Compound, Space group, Theory, Mean atomic volume [A^3/atom]
silver gold gallium antimonide (Ag2Au6GaSb), C2, DFT-HSE06, 18
FeAg8 intermetallic, I4/mmm, DFT-PBEsol, 16